Calculated properties

Within WC, fcc titanium is found to have an electronic density of states near the Fermi level (within about 0.2 eV) of 1.744 states/eV per atom and a mean Fermi velocity ⟨vF⟩ of 3.364 10⁵ m/s.

CaCuOSe in Cmcm was studied in PBE, where its electronic density of states near the Fermi level (within about 0.2 eV) equals 0.411 states/eV per atom.

hexagonal SnNi2Au in P-6m2 was studied in PBEsol, where its electronic density of states near the Fermi level (within about 0.2 eV) equals 0.537 states/eV per atom and its mean Fermi velocity ⟨vF⟩ equals 4.540 10⁵ m/s.

In2PBi in R3m was studied in PBE, where its electronic density of states near the Fermi level (within about 0.2 eV) equals 0.151 states/eV per atom and its mean Fermi velocity ⟨vF⟩ equals 3.773 10⁵ m/s.

cubic PbPd2Li in Fm-3m (at the lattice parameters of LiPd2Ge) was studied in rSCAN, where its electronic density of states near the Fermi level (within about 0.2 eV) equals 0.331 states/eV per atom and its mean Fermi velocity ⟨vF⟩ equals 9.850 10⁵ m/s.

gallium-I was studied in BLYP, where its electronic density of states near the Fermi level (within about 0.2 eV) equals 0.259 states/eV per atom.

Within PBEsol, hexagonal MoW4N5 in P-6m2 (uniaxially strained by +3% along [0001], zero transverse strain) is found to have an electronic density of states near the Fermi level (within about 0.2 eV) of 0.583 states/eV per atom, a ΔE vs. the undeformed cell of 19.21 meV atom⁻¹ and a stress along the uniaxial loading direction (positive for tension) of 19.81 GPa.

Within PBEsol, hexagonal In2Sr in P6/mmm (remark: doubtful: it relaxed to a cell whose proportions differ from the given one's by over 8%) is found to have an electronic density of states near the Fermi level (within about 0.2 eV) of 0.516 states/eV per atom and a mean Fermi velocity ⟨vF⟩ of 7.200 10⁵ m/s.

Within PBEsol, γ-CuTi-type AgZr ((100) plane strained biaxially by -1%) is found to have an electronic density of states near the Fermi level (within about 0.2 eV) of 0.562 states/eV per atom, a mean Fermi velocity ⟨vF⟩ of 4.905 10⁵ m/s, a ΔE vs. the undeformed cell of 1.724 meV atom⁻¹ and a mean biaxial stress (tension positive) of -1.440 GPa.

cubic Ga4Sb3Bi in P-43m was studied in PBE, where its electronic density of states near the Fermi level (within about 0.2 eV) equals 0.024 states/eV per atom.

Within PBE, trigonal GaGe2SbTe5 in P3m1 (+1.5% (0001) biaxial strain, out-of-plane dimension fixed) is found to have an electronic density of states near the Fermi level (within about 0.2 eV) of 0.281 states/eV per atom.

MgPbBi2 in P4/mmm (+2.4% biaxial strain in the (001) plane) was studied in optB86b-vdW, where its electronic density of states near the Fermi level (within about 0.2 eV) equals 0.486 states/eV per atom.